First-principles data

Calculations on MnCoBi<sub>4</sub> in P2/m, No. 10 with DFT (PBE) yield a net spin moment of 0.5 μB/atom. Calculations on Sr substituting for K in KCrS2 in R-3m (1 in 7) with vdW-DF-cx (remark: doubtful: the moment doesn't fit the electron count, so bands are partly filled on this k-mesh) yield a M<sub>tot</sub> per cell of 21.81 μB and a highest spin magnetic moment among all atomic sites of 3.213 μB. With optB88-vdW, we obtain for the (11-20) surface of Cd2SeTe in R3m (9.1 Å film) (remark: doubtful: it includes the strain energy of another functional's geometry) a surface energy σ of 0.4 J/m^2. Calculations on chlorine substituting for oxygen (next to 1 Fe and 1 Nb) in BFN in P4/mmm, No. 123 (8.33% Cl) with r2SCAN meta-GGA (remark: not the ground state) yield an electronic density of states near the Fermi level (within about 0.4 eV) of 0.199 states/eV per atom, a spin polarization near the Fermi level of -66.84 %, a M<sub>tot</sub> per cell of 8.585 μB and a highest spin magnetic moment among all atomic sites of 3.846 μB.